Li1 Se3 Ta1 (space group R3c) was studied in DFT (LDA) (remark: doubtful: it includes the strain energy of another functional's geometry), where its E_form equals -0.78 eV atom⁻¹.
Within BEEF-vdW, Al1 As3 Ga2 (space group Cmc21) is found to have an E_form of -0.38 eV atom⁻¹.
Within DFT (r2SCAN), Al1 Cu4 Mo1 (space group Cmmm) is found to have an E_form of 0.04 eV atom⁻¹.
Within r2SCAN+D3(BJ)-ATM, Ta3 Ti1 W4 (space group Cmmm) is found to have an E_form of -0.04 eV atom⁻¹.
Al2 Ga1 In1 O6 (space group Cm) was studied in r2SCAN+rVV10, where its E_form equals -2.63 eV atom⁻¹.
Lu4CS3 (space group I4/mmm) was studied in PET-OMAD-S (machine-learned potential), where its E_form equals -1.52 eV atom⁻¹.
K1 Rh1 Se2 (space group R-3m) was studied in MACE-MPA-0 (machine-learned potential), where its E_form equals -0.71 eV atom⁻¹.
Within MACE-MPA-0 (machine-learned potential), Y2CoPtB (space group P4/mmm) is found to have an E_form of -0.50 eV atom⁻¹.